First-principles data

When LiAlSnPbO6 [R3] is calculated with mBJ (remark: doubtful), the hole effective mass (harmonic mean over directions) is 2.741 m_0.
When Mg2Mn2SeTe3 [P-4m2] is calculated with LDA (remark: not the ground state), the volume per atom is 29.7 Å3/atom.
We ran AK13 on CsRbLi2I4 [Imm2] and found that its conduction-band effective mass is 0.82 m_0.
When YSeI [Pmmn] (-3% biaxial strain in the (001) plane) is calculated with MACE-MPA-0+D3(BJ) (machine-learned potential), the volume per atom is 33.9 Å3/atom.
We ran rev-vdW-DF2 on AuBPAs [Pmm2] and found that its volume per atom is 16.6 Å3/atom.
When TiSi3C4 [P-4m2] is calculated with r2SCAN (remark: doubtful), the conduction-band effective mass is 0.38 m_0.
When Ca4Cu3AuGa2 [Cm] is calculated with r2SCAN, the wavenumber of the lowest-lying optical phonon at the Brillouin zone centre (negative if imaginary) is 62.53 cm^-1.
When VRu2Zn [P4/mmm] (-0.5% uniaxial strain along [110]) is calculated with HSE03, the calculated E_gap is 0.00 eV.
When AuNi3 [Pm-3m] is calculated with r2SCAN, the wavenumber of the lowest-lying optical phonon at the Brillouin zone centre (negative if imaginary) is 123.6 cm^-1.
We ran AM05 on Be2Hg2STe3 [Pmm2] and found that its calculated E_gap is 0.21 eV.
When Zn2GeO4 (zinc germanate) [I-42d] (at 9 GPa) is calculated with r2SCAN, the wavenumber of the lowest-lying optical phonon at the Brillouin zone centre (negative if imaginary) is 73.09 cm^-1, the ⟨ε_∞⟩ is 3.597, the zero-frequency electronic refractive index (directional average) is 1.897 and the Δn (n_e − n_o) is -0.021. In experiments on Zn2GeO4 (R-3) at ambient pressure, the refractive index is 1.769 (at 589 nm, middle principal value).
We ran PBEsol+DMFT on Zr4V2CN5 [P3m1] and found that its calculated E_gap is 0.00 eV.
We ran PET-OMAD-S (machine-learned potential) on Pt2Mo-type VNi2 [Immm] (+3% uniaxial strain along [001], other dimensions held) and found that its energy relative to the unstrained structure is 11.14 meV atom⁻¹ and its axial stress under uniaxial loading (tensile positive) is 10.38 GPa.
When WZrTi2N4 [Pmm2] is calculated with SCAN (remark: doubtful: it includes the strain energy of another functional's geometry), the ΔH_f is -1.41 eV/atom.
When Pb2MgSnSe4 [P2/m] (+1.5% uniaxial strain along [010]) is calculated with PBEsol, the volume per atom is 26.0 Å3/atom.
We ran PET-MAD-S 1.6 (machine-learned potential) on Ti6PtSn [Pm-3] and found that its polycrystalline longitudinal sound velocity is 5.067 km/s, its v_t (polycrystal) is 2.606 km/s and its Debye temperature (elastic) is 339.5 K.
When HgZn3Te3S [Cm] is calculated with r²SCAN+D3(BJ), the ΔH_f is -0.48 eV/atom.
We ran HSE12 on In3NAsSb [P3m1] (-0.5% uniaxial strain along [1-100]) and found that its calculated E_gap is 0.00 eV.
When AuCuF6 [R-3] is calculated with PET-MAD-S 1.6 (machine-learned potential), the volume per atom is 13.5 Å3/atom.
We ran PBEsol on ordered Hg0.25Zn0.75Se [R3m] (remark: without LO-TO splitting) and found that its highest-frequency Γ mode without LO–TO splitting is 231 cm^-1.
We ran optB88-vdW on ScAsSSe3 [P1] (remark: without LO-TO splitting) and found that its highest-frequency Γ mode without LO–TO splitting is 389 cm^-1.
When CuGaSn2O6 [R3] is calculated with HSE06 (remark: doubtful), the calculated E_gap is 0.55 eV.
We ran r2SCAN on In2Ga2P3Bi [Cmm2] and found that its volume per atom is 25.6 Å3/atom.
We ran MACE-MPA-0 (machine-learned potential) on Hf2WTiSi4 [Pmm2] (remark: doubtful: it relaxed to a cell whose proportions differ from the given one's by over 8%) and found that its G_VRH is 48.20 GPa, its Hill Young's modulus E_H is 129.0 GPa, its Poisson's ratio (Hill) is 0.339, its polycrystalline longitudinal sound velocity is 4.733 km/s, its v_t (polycrystal) is 2.339 km/s and its Debye temperature (elastic) is 307.0 K.